Calculated properties

[PBEsol ΔSCF on r2SCAN+rVV10 geometries] monoclinic HfO2(001) after fluorination, with 7.6 F atoms/nm² in bridge sites, Hf atom (bonded to 4 Cl, and to O and F of the surface) of intact adsorbed HfCl4, surface concentration Γ = 0.95 nm⁻² (remark: not checked against measurements; one of several forms of this termination; the surface is metastable, as it has a lower form; less sure for a transition metal in a compound): Hf 4f7/2 core-level shift with respect to Hf bound to 4 Cl atoms in gaseous HfCl4 = -1.29 eV